Simulation summary

Within PBEsol, Ba4PtP (P2/m) (+0.5% biaxial strain in the (010) plane) (remark: without LO-TO splitting) is found to have an ω_max(Γ) of 208 cm⁻¹.